Relaxed structures from a DFT study of these cases:
- S on N's site with added H near the interface of Si3N4 on the polar faces of GaN
- S on N's site near the interface of Si3N4 on the polar faces of GaN

They can include metastable forms and reference structures, such as a clean host or a free molecule. Learned potentials proposed many of the starting structures, and made any amorphous part.

A periodic cell (Ga75H21N145SSi50, charge -1), relaxed in HSE06:
292
Lattice="11.4786 0 0 -0.4415 11.4701 0 -0.2932 -0.2245 23.9293" pbc="T T T"
H 7.199 10.326 0.001
N 10.167 1.234 0.415
N 0.035 6.635 0.514
N 9.182 4.406 0.658
N 6.131 4.981 0.744
N 1.691 0.439 0.826
N 6.991 1.968 0.79
N 3.838 2.718 0.824
N 0.763 3.567 0.816
N 3.062 5.776 0.85
N 2.171 8.862 0.804
N 10.538 9.64 0.762
N 4.304 11.092 0.768
N 8.302 7.363 0.908
N 5.258 8.081 0.874
N 7.408 10.412 0.983
Ga 8.737 2.5 1.241
Ga 0.403 1.68 1.345
Ga 1.791 7.034 1.335
Ga 10.136 7.843 1.328
Ga 9.225 10.98 1.285
Ga 6.528 0.281 1.45
Ga 3.375 0.906 1.445
Ga 5.692 3.174 1.399
Ga 10.948 4.874 1.391
Ga 7.846 5.562 1.431
Ga 4.754 6.264 1.403
Ga 0.846 10.188 1.36
Ga 2.582 4.089 1.452
Ga 6.99 8.625 1.532
Ga 3.915 9.342 1.483
N 0.357 1.742 3.32
N 8.794 2.513 3.254
N 10.967 4.823 3.309
N 7.87 5.544 3.349
N 1.708 7.096 3.318
N 10.106 7.851 3.299
N 0.826 10.131 3.33
N 9.211 10.955 3.262
N 6.532 0.203 3.397
N 3.478 0.953 3.392
N 5.652 3.263 3.356
N 2.571 4.006 3.393
N 4.818 6.321 3.371
N 6.988 8.627 3.434
N 3.906 9.371 3.4
Ga -0.029 6.583 3.95
Ga 10.534 9.684 3.913
Ga 1.686 0.457 3.975
Ga 10.089 1.248 3.976
Ga 7.015 2.003 3.955
Ga 3.901 2.738 4.019
Ga 0.805 3.507 3.986
Ga 9.211 4.272 3.968
Ga 6.101 5.029 4.008
Ga 3.029 5.808 3.971
Ga 8.32 7.333 3.954
Ga 5.222 8.09 4.047
Ga 2.12 8.866 4.009
Ga 7.459 10.435 3.998
Ga 4.345 11.162 4.052
N 10.095 1.234 5.946
N 7.011 1.992 5.929
N 0.818 3.511 5.945
N 9.219 4.285 5.928
N 3.03 5.806 5.94
N -0.037 6.56 5.903
N 8.307 7.338 5.902
N 10.538 9.687 5.876
N 1.696 0.463 5.951
N 3.906 2.747 5.971
N 6.115 5.034 5.953
N 5.221 8.102 5.985
N 2.124 8.878 5.966
N 7.462 10.416 5.959
N 4.348 11.162 5.998
Ga 10.103 7.874 6.272
Ga 6.566 0.214 6.6
Ga 3.452 0.972 6.617
Ga 0.384 1.733 6.617
Ga 8.765 2.501 6.581
Ga 5.675 3.244 6.587
Ga 2.582 4.025 6.597
Ga 10.986 4.782 6.576
Ga 7.882 5.55 6.55
Ga 4.789 6.304 6.593
Ga 1.723 7.086 6.581
Ga 6.995 8.634 6.567
Ga 3.889 9.379 6.61
Ga 0.811 10.165 6.616
Ga 9.221 10.927 6.606
N 8.75 2.529 8.543
N 5.664 3.231 8.546
N 11.011 4.747 8.546
N 7.851 5.538 8.501
N 4.809 6.297 8.55
N 1.774 7.083 8.54
S 10.12 7.948 8.545
N 6.945 8.651 8.525
N 6.555 0.2 8.57
N 3.468 0.983 8.581
N 0.396 1.722 8.603
N 2.588 4.021 8.569
N 3.872 9.374 8.558
N 0.85 10.194 8.609
N 9.209 10.969 8.585
Ga 9.208 4.313 9.147
Ga 10.076 1.289 9.208
Ga 6.995 1.983 9.197
Ga 3.909 2.754 9.227
Ga 6.108 4.991 9.169
Ga 3.062 5.788 9.21
Ga 0.142 6.417 9.234
Ga 8.074 7.285 9.214
Ga 5.189 8.103 9.154
Ga 2.129 8.872 9.247
Ga 7.449 10.413 9.21
Ga 4.33 11.151 9.183
Ga 1.75 0.484 9.303
Ga 0.857 3.48 9.257
Ga 10.624 9.998 9.457
N 9.203 4.355 11.076
N 6.147 4.99 11.123
N -0.035 6.617 11.113
N 8.322 7.376 11.088
N 5.247 8.055 11.097
N 4.285 11.097 11.131
N 10.064 1.257 11.157
N 6.999 1.968 11.172
N 3.91 2.764 11.195
N 3.017 5.804 11.162
N 2.147 8.835 11.209
N 7.444 10.399 11.182
N 1.744 0.443 11.316
N 0.838 3.528 11.261
N 10.569 9.788 11.418
Ga 6.487 0.161 11.726
Ga 8.773 2.576 11.719
Ga 10.964 4.848 11.7
Ga 4.807 6.256 11.724
Ga 10.098 7.91 11.736
Ga 6.987 8.61 11.749
Ga 5.681 3.229 11.801
Ga 7.866 5.613 11.762
Ga 3.934 9.289 11.774
Ga 3.523 0.978 11.868
Ga 0.355 1.715 11.874
Ga 2.611 4.054 11.938
Ga 1.701 7.054 11.86
Ga 9.113 11.035 11.946
Ga 0.962 10.121 12.076
H 0.179 1.541 13.418
H 3.965 1.206 13.53
N 6.103 -0.037 13.553
N 8.938 2.958 13.576
N 10.794 5.193 13.625
N 5.013 6.098 13.62
N 9.994 7.803 13.636
N 6.98 8.271 13.627
N 8.081 5.771 13.671
N 2.951 4.274 13.817
N 1.403 7.131 13.775
N 4.061 8.668 13.777
N 5.582 3.155 13.872
N 9.009 0.013 13.984
N 1.594 9.811 14.005
H 6.547 3.384 14.121
H -0.02 4.53 14.051
Si 9.15 4.57 14.113
Si 8.402 7.413 14.169
Si 5.494 7.599 14.219
H 4.271 9.603 14.155
Si -0.22 6.833 14.282
Si 4.559 4.639 14.366
Si 5.496 1.305 14.523
H 0.449 2.65 14.475
Si 2.392 8.331 14.518
H 9.306 10.988 14.527
Si 6.935 11.199 14.648
Si 8.801 1.727 14.742
N 0.557 3.386 15.178
N 7.206 1.384 15.275
Si 2.18 3.901 15.285
Si 0.905 10.593 15.283
N 1.517 0.802 15.517
N 10.68 10.637 15.694
N 9.203 4.317 15.777
N 4.632 0.428 15.917
N 10.088 1.832 15.926
N 3.37 2.725 15.853
N 5.696 7.637 15.929
N 8.474 7.864 15.871
N 6.578 10.172 15.941
N -0.39 6.785 16.029
N 4.702 4.821 16.098
Si 10.615 3.45 16.189
N 2.807 8.031 16.203
Si -0.107 0.8 16.285
Si 3.018 1.164 16.294
H 9.057 5.107 16.39
N 1.95 5.246 16.415
Si 7.037 8.589 16.446
Si 9.809 7.584 16.91
Si 4.383 7.92 16.925
N 1.296 10.032 16.922
Si 5.262 10.858 16.928
H 6.387 2.014 17.036
Si 4.535 3.327 16.983
Si 3.448 5.384 17.212
Si 0.494 5.745 17.163
Si -0.358 10.199 17.316
N 4.251 9.564 17.55
N 11.072 4.21 17.623
Si 2.517 9.159 17.616
N 5.683 2.332 17.709
H 6.816 6.051 17.841
N 2.579 1.352 17.933
N 10.31 8.912 17.949
N -0.145 0.316 18.009
N 9.404 6.431 18.097
N 4.069 6.685 18.113
N 6.848 0.113 18.177
N 3.503 3.992 18.205
N 7.09 8.763 18.159
H 2.03 0.615 18.347
N 0.607 6.743 18.591
H 8.736 2.145 18.678
Si 7.932 5.991 18.799
Si 2.675 2.724 18.94
Si 7.369 10.357 18.879
Si 5.904 1.271 19.146
N 9.648 2.208 19.12
Si 10.063 3.889 19.056
N 8.357 4.425 19.335
N 2.112 8.838 19.343
Si 10.364 0.686 19.422
Si 10.572 6.512 19.382
N 8.978 10.671 19.499
Si 10.109 9.297 19.647
Si 6.504 8.121 19.721
Si 4.281 6.27 19.829
N 4.979 -0.072 19.947
Si 1.608 7.258 19.939
N 1.301 3.028 19.959
N 3.818 2.285 20.116
N 10.933 4.976 20.077
N 5.43 4.896 20.169
N 7.499 6.855 20.248
N 2.569 5.853 20.27
N 9.897 7.773 20.319
N 4.899 7.919 20.274
N 6.639 9.75 20.315
N 6.399 2.476 20.352
Si 7.11 4.041 20.43
N 2.142 0.313 20.5
Si 1.129 4.652 20.609
N -0.024 9.887 20.593
Si 1.721 10.058 20.58
Si 4.898 3.357 20.749
Si 3.775 0.725 20.795
Si 4.785 9.739 20.798
Si 1.134 1.597 21.044
N 10.995 0.932 21.125
H -0.378 10.706 21.102
N 0.7 7.356 21.537
Si 8.693 7.368 21.467
H 0.159 8.218 21.493
N 3.144 9.886 21.665
Si 7.266 10.094 21.91
N 8.371 0.28 22.135
N 7.364 4.298 22.16
N 0.776 4.826 22.312
N 9.545 6.022 22.346
N 8.2 8.741 22.31
N 4.517 3.629 22.401
N 5.533 10.15 22.392
H 7.574 0.819 22.489
N 4.077 0.936 22.466
Si 9.813 1.254 22.497
N 1.68 2.302 22.522
N 10.125 3.032 22.5
H 5.491 6.11 22.543
Si -0.167 6.231 22.633
Si 8.971 4.39 22.821
Si 5.786 4.715 22.929
Si 3.427 2.404 23.036
Si 0.379 3.348 23.029
Si 4.056 10.83 22.954
H 1.944 8.642 23.714
H 10.177 9.397 23.672
H 7.957 7.299 23.828
H 4.994 7.907 23.785

A periodic cell (Ga75H22N145SSi50), relaxed in r2SCAN:
293
Lattice="11.4786 0 0 -0.4415 11.4701 0 -0.2932 -0.2245 23.9293" pbc="T T T"
H 7.171 10.309 0.003
N 10.162 1.238 0.427
N 0.037 6.624 0.528
N 9.182 4.401 0.673
N 10.537 9.638 0.747
N 1.692 0.438 0.801
N 6.993 1.968 0.791
N 3.84 2.712 0.839
N 0.768 3.558 0.827
N 6.131 4.977 0.761
N 3.069 5.765 0.828
N 2.18 8.855 0.786
N 4.305 11.1 0.775
N 8.301 7.351 0.909
N 5.27 8.069 0.868
N 7.402 10.405 0.982
Ga 8.736 2.5 1.247
Ga 1.802 7.026 1.325
Ga 10.135 7.839 1.313
Ga 0.851 10.184 1.336
Ga 9.218 10.977 1.267
Ga 0.409 1.67 1.353
Ga 5.691 3.17 1.409
Ga 10.95 4.86 1.396
Ga 7.845 5.556 1.448
Ga 4.751 6.258 1.41
Ga 6.528 0.279 1.45
Ga 3.367 0.9 1.456
Ga 2.587 4.089 1.463
Ga 6.997 8.617 1.536
Ga 3.93 9.338 1.458
N 9.201 10.961 3.238
N 0.364 1.725 3.331
N 8.794 2.509 3.264
N 10.967 4.802 3.305
N 1.713 7.089 3.299
N 10.111 7.842 3.275
N 0.829 10.121 3.302
N 6.536 0.205 3.399
N 3.467 0.945 3.406
N 5.65 3.259 3.369
N 2.571 4.008 3.405
N 7.871 5.543 3.365
N 4.812 6.318 3.379
N 7.005 8.62 3.439
N 3.939 9.372 3.367
Ga -0.026 6.573 3.929
Ga 10.528 9.682 3.876
Ga 1.68 0.423 4.006
Ga 10.091 1.24 3.977
Ga 7.013 2.001 3.959
Ga 3.894 2.732 4.029
Ga 0.808 3.493 3.99
Ga 9.212 4.27 3.972
Ga 6.096 5.031 4.016
Ga 3.019 5.816 3.999
Ga 8.343 7.333 3.973
Ga 5.234 8.087 4.044
Ga 2.149 8.866 3.962
Ga 7.46 10.432 3.992
Ga 4.347 11.158 4.046
N 10.475 9.724 5.8
N 10.088 1.242 5.949
N 7.008 1.995 5.933
N 9.208 4.278 5.93
N -0.051 6.497 5.851
N 8.352 7.343 5.914
N 2.238 8.896 5.869
N 1.678 0.396 5.98
N 3.892 2.74 5.98
N 0.817 3.48 5.951
N 6.11 5.036 5.96
N 2.998 5.83 5.963
N 5.256 8.093 5.983
N 7.448 10.421 5.956
N 4.358 11.178 5.994
Ga 10.194 7.899 6.312
Ga 7.884 5.565 6.545
Ga 6.562 0.218 6.596
Ga 3.428 0.95 6.614
Ga 0.394 1.695 6.619
Ga 8.761 2.504 6.58
Ga 5.664 3.244 6.582
Ga 2.573 4.04 6.595
Ga 10.986 4.763 6.559
Ga 4.769 6.308 6.59
Ga 1.653 7.181 6.604
Ga 7.025 8.623 6.562
Ga 3.927 9.382 6.584
Ga 0.788 10.005 6.644
Ga 9.211 10.93 6.584
H 0.4 8.409 7.239
N 8.751 2.528 8.541
N 5.663 3.223 8.541
N 11.01 4.748 8.535
N 7.843 5.53 8.497
N 4.814 6.288 8.55
N 6.932 8.65 8.522
N 3.861 9.372 8.54
N 6.553 0.196 8.567
N 3.469 0.982 8.579
N 0.394 1.725 8.609
N 2.587 4.012 8.568
N 1.804 7.059 8.578
S 10.055 7.927 8.58
N 9.208 10.967 8.573
N 0.857 10.238 8.674
Ga 9.208 4.319 9.14
Ga 5.173 8.102 9.142
Ga 10.075 1.284 9.2
Ga 6.994 1.98 9.19
Ga 3.908 2.748 9.219
Ga 0.852 3.486 9.248
Ga 6.107 4.981 9.161
Ga 3.07 5.774 9.217
Ga 0.138 6.433 9.219
Ga 8.046 7.277 9.231
Ga 2.114 8.87 9.243
Ga 7.448 10.406 9.198
Ga 4.32 11.143 9.174
Ga 1.755 0.501 9.321
Ga 10.618 9.973 9.437
N 10.062 1.253 11.148
N 9.198 4.353 11.068
N 6.14 4.982 11.119
N -0.041 6.616 11.105
N 8.298 7.367 11.105
N 5.236 8.054 11.086
N 4.277 11.096 11.119
N 6.995 1.964 11.163
N 3.901 2.76 11.182
N 3.018 5.795 11.168
N 2.141 8.836 11.21
N 7.437 10.398 11.171
N 1.734 0.452 11.323
N 0.83 3.527 11.255
N 10.555 9.785 11.403
Ga 6.477 0.159 11.717
Ga 8.77 2.574 11.711
Ga 10.959 4.851 11.698
Ga 4.803 6.255 11.723
Ga 10.086 7.902 11.731
Ga 6.973 8.61 11.748
Ga 5.67 3.218 11.791
Ga 7.856 5.604 11.77
Ga 3.927 9.289 11.77
Ga 3.512 0.977 11.883
Ga 0.347 1.72 11.883
Ga 2.608 4.05 11.94
Ga 1.698 7.05 11.853
Ga 9.106 11.032 11.933
Ga 0.954 10.12 12.065
H 0.16 1.529 13.415
N 6.105 -0.026 13.547
H 3.855 1.15 13.475
N 8.937 2.954 13.566
N 10.788 5.194 13.618
N 5.017 6.101 13.616
N 9.994 7.811 13.629
N 6.978 8.286 13.624
N 8.073 5.771 13.675
N 2.951 4.271 13.811
N 1.404 7.125 13.766
N 4.06 8.676 13.765
N 5.581 3.136 13.869
N 9.024 -0.008 13.952
H -0.022 4.53 14.044
N 1.581 9.813 13.985
H 6.551 3.377 14.103
Si 9.144 4.569 14.115
H 4.265 9.613 14.148
Si 8.4 7.42 14.166
Si 5.493 7.605 14.219
Si -0.219 6.835 14.28
Si 4.559 4.644 14.365
H 0.446 2.651 14.467
Si 2.389 8.33 14.507
H 9.323 10.967 14.505
Si 5.563 1.31 14.559
Si 6.951 11.17 14.63
Si 8.82 1.716 14.728
N 0.551 3.39 15.168
N 7.237 1.367 15.276
Si 2.176 3.898 15.279
Si 0.897 10.594 15.272
N 1.517 0.802 15.509
N 10.67 10.635 15.688
N 9.198 4.313 15.778
N 4.646 0.438 15.907
N 10.09 1.828 15.918
N 3.369 2.727 15.852
N 5.695 7.639 15.927
N 8.474 7.862 15.867
N 6.586 10.167 15.936
N -0.388 6.786 16.026
N 4.712 4.824 16.094
Si 10.614 3.448 16.192
N 2.805 8.035 16.191
Si -0.107 0.797 16.289
Si 3.018 1.166 16.286
H 9.045 5.104 16.391
N 1.955 5.25 16.404
Si 7.04 8.583 16.453
Si 9.807 7.582 16.911
Si 4.378 7.92 16.922
N 1.291 10.027 16.911
Si 5.27 10.857 16.929
Si 4.54 3.331 16.985
H 6.419 2.045 17.06
Si 3.451 5.385 17.21
Si 0.503 5.746 17.162
Si -0.363 10.193 17.312
N 4.25 9.57 17.546
N 11.08 4.203 17.625
Si 2.513 9.163 17.619
N 5.696 2.346 17.719
H 6.815 6.038 17.84
N 2.589 1.343 17.931
N -0.145 0.313 18.01
N 10.306 8.911 17.952
N 9.4 6.428 18.096
N 4.068 6.687 18.113
N 6.858 0.113 18.177
N 3.498 3.991 18.2
N 7.091 8.76 18.162
H 2.048 0.602 18.349
N 0.609 6.742 18.595
H 8.736 2.135 18.671
Si 7.928 5.983 18.801
Si 2.671 2.722 18.938
Si 7.375 10.354 18.888
N 9.643 2.199 19.125
Si 10.063 3.88 19.062
Si 5.916 1.266 19.154
N 8.357 4.418 19.34
N 2.109 8.842 19.347
Si 10.363 0.68 19.427
Si 10.57 6.505 19.38
N 8.982 10.666 19.51
Si 6.505 8.119 19.728
Si 10.113 9.291 19.657
Si 4.281 6.267 19.835
Si 1.609 7.259 19.949
N 4.978 -0.073 19.951
N 1.297 3.02 19.962
N 3.816 2.292 20.118
N 10.932 4.971 20.081
N 5.431 4.892 20.167
N 2.569 5.85 20.276
N 7.5 6.853 20.253
N 9.902 7.764 20.324
N 4.897 7.916 20.281
N 6.642 9.748 20.322
N 6.402 2.465 20.369
Si 7.116 4.029 20.439
N 2.145 0.312 20.507
Si 1.129 4.645 20.614
N -0.026 9.883 20.611
Si 1.72 10.058 20.593
Si 3.778 0.734 20.796
Si 4.897 3.359 20.757
Si 4.783 9.732 20.808
N 10.993 0.93 21.136
Si 1.133 1.591 21.054
H -0.384 10.7 21.123
Si 8.696 7.366 21.474
H 0.17 8.227 21.525
N 0.708 7.361 21.562
N 3.141 9.873 21.682
Si 7.266 10.094 21.92
N 8.366 0.286 22.14
N 7.363 4.295 22.173
N 0.779 4.823 22.32
N 8.21 8.744 22.318
N 4.517 3.632 22.412
N 9.547 6.02 22.358
N 5.533 10.148 22.405
H 7.566 0.823 22.497
N 4.083 0.94 22.468
Si 9.805 1.261 22.497
N 1.682 2.299 22.53
N 10.125 3.034 22.509
H 5.499 6.114 22.56
Si -0.161 6.229 22.645
Si 8.97 4.39 22.83
Si 5.786 4.717 22.944
Si 3.43 2.402 23.048
Si 0.387 3.346 23.038
Si 4.055 10.832 22.96
H 1.955 8.628 23.694
H 10.164 9.391 23.655
H 7.944 7.274 23.828
H 5.017 7.881 23.777

A periodic cell (Ga75H22N145SSi50), relaxed in r2SCAN:
293
Lattice="11.4786 0 0 -0.4415 11.4701 0 -0.2932 -0.2245 23.9293" pbc="T T T"
H 7.207 10.318 0.002
N 10.165 1.232 0.422
N 0.04 6.623 0.524
N 9.19 4.397 0.672
N 10.547 9.634 0.748
N 1.698 0.437 0.815
N 7 1.963 0.785
N 3.85 2.712 0.822
N 0.771 3.565 0.82
N 6.143 4.973 0.75
N 3.083 5.76 0.819
N 2.189 8.849 0.782
N 4.317 11.094 0.764
N 8.315 7.35 0.911
N 5.284 8.067 0.855
N 7.417 10.406 0.985
Ga 8.742 2.498 1.242
Ga 0.407 1.679 1.328
Ga 1.807 7.014 1.303
Ga 10.146 7.837 1.317
Ga 0.861 10.178 1.327
Ga 9.233 10.974 1.274
Ga 6.537 0.275 1.445
Ga 3.39 0.901 1.425
Ga 5.699 3.167 1.398
Ga 2.596 4.081 1.443
Ga 10.956 4.868 1.396
Ga 7.854 5.553 1.44
Ga 4.767 6.255 1.39
Ga 3.944 9.334 1.444
Ga 7.009 8.617 1.527
N 0.357 1.75 3.297
N 8.802 2.51 3.258
N 10.975 4.827 3.312
N 1.719 7.062 3.28
N 10.123 7.848 3.284
N 0.85 10.12 3.305
N 9.223 10.951 3.25
N 6.547 0.198 3.396
N 3.503 0.95 3.366
N 5.665 3.259 3.359
N 2.587 3.995 3.384
N 7.885 5.545 3.359
N 4.833 6.314 3.361
N 7.017 8.619 3.431
N 3.952 9.365 3.356
Ga 1.705 0.475 3.908
Ga 2.171 8.83 3.913
Ga 10.547 9.678 3.888
Ga 10.098 1.241 3.971
Ga 7.022 1.996 3.956
Ga 3.914 2.727 4.019
Ga 0.817 3.511 3.972
Ga 9.223 4.269 3.968
Ga 6.114 5.025 4.007
Ga 3.047 5.795 3.959
Ga -0.017 6.591 3.951
Ga 8.35 7.333 3.964
Ga 5.25 8.081 4.033
Ga 7.472 10.43 3.995
Ga 4.354 11.155 4.04
N 2.216 8.812 5.831
N 10.568 9.7 5.844
N 1.71 0.506 5.861
N 10.095 1.235 5.932
N 7.015 1.987 5.927
N 0.823 3.526 5.923
N 9.231 4.288 5.923
N 3.051 5.789 5.925
N -0.025 6.578 5.906
N 8.352 7.349 5.912
N 7.475 10.417 5.949
N 3.913 2.734 5.97
N 6.135 5.028 5.951
N 5.262 8.087 5.968
N 4.344 11.158 5.988
Ga 10.138 7.903 6.344
Ga 0.932 10.153 6.35
Ga 7.9 5.561 6.55
Ga 6.564 0.207 6.601
Ga 3.437 0.962 6.638
Ga 0.387 1.741 6.585
Ga 8.767 2.504 6.577
Ga 5.678 3.239 6.589
Ga 2.591 4.015 6.588
Ga 10.997 4.794 6.574
Ga 4.807 6.298 6.586
Ga 1.752 7.08 6.556
Ga 7.024 8.635 6.569
Ga 3.925 9.359 6.589
Ga 9.238 10.927 6.63
N 1.24 10.09 8.23
H 0.326 9.696 8.417
N 0.358 1.775 8.539
N 8.719 2.57 8.529
N 5.641 3.227 8.541
N 11.006 4.79 8.535
N 7.866 5.572 8.494
N 4.82 6.284 8.538
N 1.797 7.048 8.514
N 6.982 8.648 8.519
N 3.971 9.345 8.535
N 6.498 0.213 8.564
N 3.364 0.949 8.601
N 2.589 4.009 8.551
S 10.192 8.141 8.612
N 9.093 11.028 8.571
Ga 9.208 4.338 9.141
Ga 10.047 1.33 9.176
Ga 6.974 1.985 9.19
Ga 3.873 2.71 9.22
Ga 0.85 3.493 9.232
Ga 6.12 4.989 9.158
Ga 3.071 5.762 9.199
Ga 0.116 6.482 9.216
Ga 8.164 7.323 9.201
Ga 5.249 8.078 9.152
Ga 2.256 8.803 9.21
Ga 7.404 10.429 9.208
Ga 4.273 11.155 9.173
Ga 1.54 0.333 9.311
Ga 10.558 10.429 9.83
N 9.193 4.351 11.066
N 6.138 4.991 11.107
N 3.004 5.801 11.147
N -0.054 6.627 11.106
N 8.317 7.372 11.087
N 5.236 8.052 11.09
N 4.261 11.096 11.123
N 10.036 1.239 11.154
N 6.979 1.964 11.16
N 3.899 2.765 11.186
N 0.822 3.521 11.235
N 2.118 8.847 11.179
N 7.416 10.402 11.187
N 1.75 0.446 11.407
Ga 6.458 0.157 11.721
Ga 8.755 2.572 11.713
Ga 10.957 4.85 11.688
Ga 4.794 6.254 11.716
Ga 6.979 8.606 11.75
N 10.46 9.788 11.695
Ga 5.668 3.231 11.792
Ga 7.855 5.612 11.757
Ga 1.685 7.057 11.847
Ga 10.072 7.902 11.786
Ga 3.915 9.288 11.769
Ga 3.51 0.984 11.873
Ga 0.335 1.709 11.885
Ga 2.594 4.049 11.931
Ga 0.923 10.124 12.121
Ga 9.031 11.055 12.072
H 0.101 1.581 13.419
N 6.088 -0.052 13.547
H 3.984 1.214 13.525
N 8.91 2.94 13.571
N 10.788 5.16 13.613
N 4.991 6.1 13.609
N 6.977 8.259 13.623
N 8.053 5.746 13.667
N 9.983 7.745 13.673
N 5.575 3.161 13.848
N 2.937 4.256 13.806
N 1.399 7.111 13.763
N 4.051 8.667 13.761
N 8.985 0.004 14.011
H -0.031 4.485 14.031
N 1.588 9.796 14.008
H 6.542 3.39 14.103
Si 9.133 4.552 14.108
H 4.253 9.606 14.143
Si 8.386 7.386 14.182
Si 5.484 7.598 14.213
Si -0.219 6.796 14.294
Si 4.551 4.636 14.353
Si 5.465 1.293 14.51
H 0.43 2.636 14.473
Si 2.385 8.312 14.514
H 9.288 10.975 14.555
Si 6.906 11.189 14.659
Si 8.769 1.728 14.757
N 0.543 3.369 15.182
N 7.173 1.379 15.279
Si 2.168 3.88 15.278
Si 0.887 10.579 15.28
N 1.498 0.789 15.509
N 10.657 10.621 15.691
N 3.364 2.705 15.847
N 9.192 4.309 15.775
N 4.611 0.402 15.913
N 10.062 1.822 15.934
N 5.682 7.627 15.923
N 8.458 7.838 15.881
N 6.562 10.155 15.944
N -0.387 6.762 16.039
N 4.702 4.808 16.086
Si 10.603 3.438 16.197
N 2.795 8.019 16.197
Si -0.128 0.789 16.284
Si 3 1.147 16.291
H 9.031 5.097 16.387
N 1.95 5.231 16.407
Si 7.026 8.572 16.453
Si 9.802 7.566 16.912
Si 4.369 7.905 16.924
N 1.28 10.018 16.921
Si 5.244 10.841 16.931
H 6.389 2.007 17.032
Si 4.534 3.313 16.976
Si 3.449 5.369 17.206
Si 0.501 5.727 17.171
Si -0.375 10.184 17.315
N 11.07 4.189 17.632
Si 2.502 9.149 17.621
N 4.239 9.549 17.559
N 5.685 2.323 17.71
H 6.809 6.029 17.843
N 2.568 1.335 17.934
N -0.159 0.303 18.01
N 10.3 8.897 17.954
N 9.395 6.417 18.102
N 4.064 6.669 18.112
N 6.853 0.097 18.175
N 3.497 3.977 18.197
N 7.082 8.746 18.163
H 2.012 0.602 18.346
N 0.606 6.726 18.602
H 8.737 2.124 18.654
Si 7.923 5.974 18.802
Si 2.662 2.714 18.935
Si 7.369 10.34 18.883
Si 5.917 1.253 19.144
N 9.631 2.188 19.136
Si 10.057 3.868 19.066
N 8.352 4.407 19.338
Si 10.353 0.668 19.426
Si 10.565 6.494 19.382
N 2.103 8.829 19.351
N 8.975 10.652 19.514
Si 6.499 8.106 19.726
Si 10.108 9.279 19.657
Si 4.277 6.256 19.832
N 4.973 -0.081 19.947
N 1.287 3.012 19.96
Si 1.606 7.248 19.952
N 3.798 2.288 20.124
N 10.923 4.961 20.087
N 5.431 4.884 20.163
N 2.566 5.839 20.279
N 7.496 6.843 20.256
N 9.9 7.754 20.328
N 4.893 7.904 20.281
N 6.637 9.736 20.32
N 6.394 2.454 20.361
Si 7.113 4.015 20.433
N 2.139 0.301 20.509
Si 1.124 4.637 20.61
N -0.031 9.873 20.612
Si 1.716 10.047 20.593
Si 4.892 3.351 20.746
Si 3.772 0.727 20.789
Si 4.78 9.721 20.802
N 10.988 0.92 21.135
Si 1.129 1.583 21.05
H -0.389 10.691 21.122
Si 8.692 7.358 21.473
H 0.17 8.222 21.525
N 0.708 7.356 21.566
N 3.139 9.863 21.681
Si 7.263 10.084 21.913
N 8.363 0.277 22.138
N 7.367 4.28 22.168
N 0.778 4.82 22.317
N 8.207 8.736 22.321
N 4.52 3.628 22.403
N 9.544 6.014 22.361
N 5.534 10.137 22.401
H 7.562 0.815 22.493
N 4.081 0.932 22.463
Si 9.803 1.252 22.488
N 1.679 2.292 22.528
N 10.125 3.026 22.506
H 5.507 6.109 22.552
Si -0.165 6.224 22.638
Si 8.972 4.383 22.825
Si 5.792 4.71 22.931
Si 4.059 10.825 22.949
Si 3.433 2.4 23.032
Si 0.385 3.343 23.031
H 1.962 8.624 23.689
H 10.169 9.386 23.656
H 7.964 7.277 23.829
H 5.034 7.886 23.764
